Computed values

With r²SCAN+rVV10, we obtain for triclinic In8CAs7HS31 (space group P1, no. 1) a bulk modulus B0 of 22 GPa.

With DFT (r2SCAN), we obtain for GdDy3Ni4 (space group Pm) (remark: 4f moments left out; the magnetic order is undecided) a largest site-resolved magnetic moment of 7.11 μ_B, a saturation magnetisation μ_0M_s of 0.55 T, a Fermi-level spin polarization magnitude of 8 % and an energy change from FM to the most stable non-FM ordering of 1 meV per magnetic atom.

With DFT (r2SCAN), we obtain for orthorhombic RbSc3O5 (space group Cmcm, no. 63) a bulk modulus B0 of 88 GPa.

Calculations on orthorhombic ZnSiSe (space group Pmn2_1, no. 31) with DFT (r2SCAN) yield a volumetric mass density of 4.36 g/cm³, an energy relative to competing phases of 93 meV/atom and a cohesive energy of 3.36 eV/atom.

Calculations on triclinic Mg24CrV5O30 (space group P1, no. 1) with r²SCAN+U yield a largest site-resolved magnetic moment of 3.09 μ_B, a saturation magnetisation μ_0M_s of 0.00 T and an energy change from FM to the most stable non-FM ordering of -78 meV per magnetic atom.

With DFT (r2SCAN), we obtain for pyrite-type PtP2 a bulk modulus B0 of 191 GPa.

With DFT (r2SCAN), we obtain for monoclinic Ba4Lu3HO7I2 (space group P2_1, no. 4) an energy relative to competing phases of 40 meV/atom.

With the study of adsorption in HSE06 (starting from r²SCAN's structures), we obtain for the rhombohedral KInO2 (10-14) surface (space group R-3m, no. 166) a HSE06 adsorption energy of CO of -0.61 eV.

With DFT (r2SCAN), we obtain for the hexagonal Nb2Co3Ge (11-21) surface (space group P6_3/mmc, no. 194) a surface energy γ of 2.54 J/m2.

Calculations on YSi3 (space group P-6m2) with r²SCAN+rVV10 yield a volumetric mass density of 3.60 g/cm³, an energy relative to competing phases of 136 meV/atom, a cohesive energy of 5.06 eV/atom and a density of states at the Fermi level of 0.21 per eV per atom.

With DFT (r2SCAN), we obtain for orthorhombic Y2RuIr (space group Pmma, no. 51) a bulk modulus B0 of 96 GPa.

With r²SCAN+rVV10, we obtain for monoclinic Ag2ScInS4 (space group P2/m, no. 10) a formation energy per atom of -0.95 eV/atom.